Simulation summary

According to PBE, Ga2N7Sc3Y2 (Imm2) (constrained to the Y2Sc3In2N7 lattice) has an effective mass of electrons of 0.34 mₑ. At the LDA level, Se5Te3W4 (P3m1) shows an effective mass of electrons of 0.44 mₑ. At the PBE+D3 level, SSeZn2 (P3m1) shows an effective mass of electrons of 0.13 mₑ. According to PBE, GeMg4O8Zr (C2/m) has an effective mass of electrons of 0.36 mₑ. At the PBE level, LiBi2NbO6 (Pm) (remark: doubtful) shows an effective mass of electrons of 1.03 mₑ. According to PBE, LaLuS3 (P3m1) has an effective mass of electrons of 0.59 mₑ. According to PBEsol, NaGaSTe (R3m) has an effective mass of electrons of 0.12 mₑ. At the PBEsol level, a nanosheet of Bi2InSbSe6 shows an effective mass of electrons of 0.16 mₑ. According to r2SCAN, GeSi2O6 (C2) (+3% biaxial strain in the (001) plane) has an effective mass of electrons of 0.53 mₑ. At the LDA level, Sn5MgO6 (P4mm) shows an effective mass of electrons of 0.33 mₑ. At the PBE level, CuGeInS4 (I-4) (biaxial ε∥ = -1.2%, (001) plane) shows an effective mass of electrons of 0.20 mₑ. At the PBEsol level, AlGa3N4 (P3m1) (+1% biaxial strain parallel to (10-10), zero out-of-plane strain) shows an effective mass of electrons of 0.19 mₑ.